Calculations on the recoil ejection of Ga(OH) from the surface of rearranged form of amorphous InGaZnO4 with OH (single trajectory, recoil energy 16.61 eV, whole Ga(OH) group kicked along the outward surface normal, 3 Ga–O bonds to the surface, group's Ga atom 2.48 Å below the topmost atom, 1.16 nm² cell, 0 K) with r2SCAN molecular dynamics (remark: may be off, as the trajectory didn't conserve energy well; a learned potential made the glass) yield a force pulling the Ga(OH) back (at 82.23 fs) of 2.46 eV/Å, a force pulling the Ga(OH) back (at 100.23 fs) of 0.68 eV/Å, a force pulling the Ga(OH) back (at 121.23 fs) of 1.95 eV/Å, a force pulling the Ga(OH) back (at 143.43 fs) of 0.29 eV/Å, a force pulling the Ga(OH) back (at 172.35 fs) of 1.12 eV/Å and a force pulling the Ga(OH) back (at 205.35 fs) of 2.35 eV/Å.
With optB88-vdW//rev-vdW-DF2, we obtain for AlHCl_ads on ruthenium (0001) (remark: the same calculation in rev-vdW-DF2 missed its lab check) a formation energy (against Al(s) and HCl(g)) of -3.30 eV.
Calculations on Gd on Si's site in zinc-blende GeSi (F-43m) (with the pure elements as reservoirs) with hybrid DFT (HSE06) (remark: not converged with the cell's size; the guest's 4f shell is frozen; not checked against measurements) yield a formation energy with Fermi level at valence band top (charge +1) of 1.67 eV and a formation energy with Fermi level at valence band top (charge 0) of 2.02 eV.
With RPBE//rev-vdW-DF2, we obtain for the reaction CoCp(CO)2(g) + 2 SiH4(g) → CoSi2(s) + CpH(g) + 2 CO(g) + 7/2 H2(g) (remark: this method missed its lab check, putting depositions too far uphill) an electronic reaction energy of 0.23 eV, a reaction free energy with each gas at 1 bar (200 °C) of -1.94 eV, a reaction free energy with each gas at 1 bar (300 °C) of -2.35 eV and a reaction free energy with each gas at 1 bar (400 °C) of -2.77 eV.
With r2SCAN+rVV10, we obtain for one Ne atom in HfO$_2$ glass (single-cell bottleneck, center-to-nearest-atom distance 1.31 Å in the pristine glass, closest approach 2.22 Å between Ne and O, evaluated at the transition state) (remark: a learned potential made the glass; bonds of the glass change; the gas only turns or shifts at the saddle; a lower path may be missing) a harmonic wavenumber of the guest with the glass held still (highest mode) of 330 cm-1 and a harmonic wavenumber of the guest with the glass held still (2nd highest mode) of 290 cm-1.
Calculations on the reaction Mo(OH)* + H* → Mo* + H$_2$O* on Mo(110) with harmonic transition-state theory on r2SCAN+rVV10//rev-vdW-DF2 (remark: the same calculation in rev-vdW-DF2 missed its lab check on barriers; the saddle is only one stage's, and another may be higher; DFT didn't follow the whole path) yield a log10 of the forward rate constant in s⁻¹ (200 °C, per site at unit coverages) of -2.2, a log10 of the forward rate constant in s⁻¹ (300 °C, per site at unit coverages) of 0.6, a log10 of the forward rate constant in s⁻¹ (400 °C, per site at unit coverages) of 2.5 and a log10 of the backward rate constant in s⁻¹ (300 °C, per site at unit coverages) of 10.2.
Calculations on the reaction Si-CH3 + HCl → Si-Cl + CH4 of one molecule with one Si-CH3 bond in organosilicate glass (SiCOH) with two methyl groups to three Si (modelled as Si27C18O45H54) (at one 1.84 Å bond picked as typical, with the attacked Si bonded to 3 O and 1 C, and the leaving C to 3 H and 1 Si at angles of 107°, 112° and 113° to the bond) with PBE0-D3(BJ) on r2SCAN+rVV10 geometries (remark: barely checked against measurements; the glass is a bond-switching model; probably about 0.2 eV too low, to judge by coupled cluster on molecules) yield a transition-state energy (relative to the free gas and the empty glass) of 1.69 eV and an activation barrier (from the molecule's lowest state beside the bond) of 1.67 eV.
With PBEsol + non-self-consistent spin-orbit coupling on rescaled r2SCAN geometries, we obtain for a freestanding 1-nm-diameter nanowire oriented along the [100] direction of iridium (Fm$\bar{3}$m) (21 atoms per period) a density of states at the Fermi level of 1.13 states/(eV atom).
With HSE06 on r2SCAN geometries, we obtain for a Ga atom (bonded to 4 O; 3.71 Å from the defect) at an O vacancy holding one H (charge +1; as H on metal; the missing O was bonded to 1 Ga and 3 Zn; nearest metals Ga at 1.7 Å, Zn at 2.1 Å, Zn at 2.4 Å, Zn at 2.8 Å and Zn at 3.3 Å) in amorphous In-Ga-Zn-O (In:Ga:Zn = 1:3:6) (remark: such values missed their lab check; a learned potential made the glass) a quadrupole coupling C_Q of ⁷¹Ga of 10.6 MHz.
Calculations on a C atom (in C9H24HfN3; bonded to 2 H, N and C; one of 3 alike) of the adsorbed product of the step O-H* + Hf(NEtMe)4 → O-Hf(NEtMe)3* + HNEtMe on α-cristobalite SiO$_2$(101) with 4.9 Q³ silanols/nm² (coverage = 0.61/nm2) with r2SCAN+rVV10 (remark: the product may have lower forms) yield a bond length C-H of 1.10 Å, a bond length C-N of 1.45 Å, a bond length C-C of 1.52 Å and a height above the adsorbate-free surface's top heavy atom of 2.6 Å.
With HSE06 on r2SCAN geometries, we obtain for an In atom (bonded to 5 O at 2.04 to 2.25 Å) in amorphous In-Ga-Zn oxide (In:Ga:Zn = 2:3:1) (defect-free, quenched sample 2) (remark: such values missed their lab check, which had only other elements; a learned potential made the glass) a quadrupole coupling C_Q of ¹¹⁵In of 164 MHz.
Calculations on perovskite-phase BaTiO$_3$ with 2 niobium substituted for titanium and 1 barium vacancy for every 8 formula units (most stable configuration found, fully relaxed, monoclinic Cm, pseudocubic a ≤ b ≤ c) with DFT (LDA) (remark: the same calculation in PBEsol on the r2SCAN+rVV10 structure missed its lab check) yield an optical permittivity along a of 6.19, an optical permittivity along b of 6.19 and an optical permittivity along c of 6.08.
With DD-PBE0 on HSE06 geometries, we obtain for a Ge-vacancy complex (V$_\text{Si}$–Ge$_\text{Si}$) in c-silicon (charge +1, spin 1/2, about Cs symmetry, nucleus: Si with 4 Si at 2.35 to 2.36 Å, 3.84 Å from the atom with the most spin) (remark: sensitive to the k-mesh; the isotropic part lacks core polarization) an isotropic ²⁹Si hyperfine coupling a of -25.5 MHz and an axial ²⁹Si hyperfine coupling b (A∥ = a + 2b) of -4.73 MHz.
With optB88-vdW//rev-vdW-DF2, we obtain for CH$_3$N(C)CH$_2$CN(CH$_3$)CH$_3$_ads on nickel (111) (remark: the same calculation in rev-vdW-DF2 missed its lab check) a formation energy (against CH4(g), NH3(g) and H2(g)) of 5.80 eV.
With DLPNO-CCSD(T)/CBS//B3LYP-D4 plus ωB97M-V/SMD solvation, we obtain for the aqueous reaction [BF$_2$(OH)-OH]⁻ + HF (B-O bond cleavage) (3 additional explicit water molecules, 1 M etchant, direct pathway without an adduct, not the lowest path found) (remark: this method missed its lab check) a Gibbs energy barrier at 25 °C (largest rise from the reactants or any minimum reached first) of 70.1 kJ/mol.
With DFT (r2SCAN), we obtain for an additional aluminum atom in an a-C:H matrix with 36 atomic percent hydrogen (charge state +1, ground-state site in each structural model, averaged over models) (remark: the glass is a bond-switching model; charge or spin leaves the guest in some cells) a Bader charge of Al of 1.75 e and a net spin moment of 0 μB.
With HSE06 ΔSCF on r2SCAN+rVV10 geometries, we obtain for an O atom (bonded to C, and to Zr of the surface; O-C 1.17 Å, O-surface Zr 2.44 Å; one of 2 alike) of intact adsorbed Mo(CO)6 on bare monoclinic ZrO2(-111) (coverage 0.75 per nm²) (remark: its lab check passed, but had no case like this) a core-level O 1s binding energy (from the vacuum level of the adsorbate-free surface, calibrated to one measured line) of 537.96 eV and a core-level O 1s binding-energy shift (relative to the substrate's own line) of 2.78 eV.
Calculations on an N atom (bonded to C and N, and to Ru of the surface) of intact adsorbed benzotriazole on clean RuAl(110) (coverage = 1.00/nm2) with PBEsol ΔSCF on r2SCAN+rVV10 geometries (remark: not checked against measurements) yield a core-level N 1s binding-energy shift (relative to N bonded to N and C in gaseous benzotriazole, after adding the adsorbate-free surface's work function) of -0.96 eV.
With HSE06 at r2SCAN's lattice, we obtain for the N vacancy next to substitutional C on the N site (V$_\text{N}$–C$_\text{N}$) in β-silicon nitride (charge state +2, C1 symmetry, close to Cs) (remark: the structure may be metastable in r2SCAN) a bond length C-Si (the shortest at the defect) of 1.680 Å.
Calculations on thermal ALD of TiSi2 on Si-terminated C54-TiSi2(111) from Ti(N(CH3)2)2Cl2, then Si2H6 (doses: 10 Pa for 2 s then 100 Pa for 10 s, with 5 s purges) with a mean-field microkinetic model on optB88-vdW//rev-vdW-DF2 (worse than guessing on published processes) (remark: this model missed its lab check; growth from the precursor alone may be false; the model has no sink for the precursor's carbon, so any that stays limits growth; some by-products' volatility is assumed; saturation is unsure, as dense layers rebuild the surface; no growth of TiSi2, with solid SiC favoured; that may be false, as this functional puts deposition too far uphill; the precursor alone deposits more if its residues can form a compound; not yet steady) yield a net Si growth per cycle (300 °C) of 0.017 atoms/nm², a net Ti growth per cycle (300 °C) of 0.0085 atoms/nm², a net Si growth per cycle (400 °C) of 0.017 atoms/nm² and a net Ti growth per cycle (400 °C) of 0.0087 atoms/nm².
With HSE06 (partly with r2SCAN force constants) + T-matrix and Boltzmann transport, we obtain for In on Al's site in alpha-Al2O3 (R-3c) (neutral, 1e20 defects/cm³) (remark: the same calculation in r2SCAN missed its lab check) a mean phonon-defect scattering rate from the mass change alone (2 THz) of 1.1 ns⁻¹, a mean phonon-defect scattering rate from the mass change alone (3 THz) of 9.2 ns⁻¹, a mean phonon-defect scattering rate from the mass change alone (4 THz) of 82 ns⁻¹, a mean phonon-defect scattering rate from the mass change alone (6 THz) of 150 ns⁻¹, a mean phonon-defect scattering rate from the mass change alone (8 THz) of 76 ns⁻¹ and a mean phonon-defect scattering rate from the mass change alone (12 THz) of 41 ns⁻¹.
With scalar-relativistic r2SCAN, we obtain for an isolated pair of neutral Cd and Te atoms (lowest electronic state found, classical scattering by the repulsive part of the potential, Te striking Cd at rest, by laboratory energy) (remark: not checked against measurements) a nuclear stopping cross section (at 214 eV) of 577 eV Å², a nuclear stopping cross section (at 641 eV) of 1140 eV Å², a nuclear stopping cross section (at 2135 eV) of 2170 eV Å² and a nuclear stopping cross section (at 6405 eV) of 3530 eV Å².
Calculations on the gas-phase reaction HF + Si(OH)3(Si(OH)3) → SiH(OH)3 + SiF(OH)3 (second reactant: a molecular model of an oxygen vacancy, which is an Si-Si bond; surface modeled: silica) with PW6B95-D3(BJ)//ωB97X-D3(BJ) (remark: not checked against measurements) yield an activation enthalpy at 298 K (from separated reactants, singlet path) of 97.6 kJ/mol.
With r2SCAN ΔSCF on HSE06 geometries, we obtain for an N atom (bonded to 1 H at 1.01 Å and 3 Ga at 1.96 to 1.97 Å; bonded to the added H; 3.7 Å into the GaN from the interface at the Ga face (0001) of GaN) at interstitial H (charge +1; 4.7 Å into the GaN from the interface at the Ga face (0001) of GaN) in a stack of SiO$_2$ on polar GaN surfaces (remark: atoms' shifts narrowly missed their lab check; one small model of the interface) a core-level N 1s binding-energy shift (relative to the same atom without the defect) of 1.26 eV.